1. amorphous oxide with a metal composition of In:Ga:Zn = 2:2:1, O atom (bonded to 1 In and 2 Ga at 1.89 to 2.07 Å), pristine, quenched model 5: r²SCAN (remark: such values missed their lab check; a learned potential made the glass) ¹⁷O quadrupole coupling constant (C_Q) 3.50 MHz, ηQ 0.60